Computed values

Within ωB97X-D3(BJ), gaseous GeMe2(CF3)⁻ (singlet, anion of: dimethyl(trifluoromethyl)germanium) is found to have a shortest distance from the central germanium atom to a ligand carbon atom of 2.029 angstrom, a longest Ge–C distance from the central atom to a ligand of 2.086 angstrom, a smallest carbon–germanium–carbon angle of 93 ° and a maximum C–Ge–C valence angle of 97 °.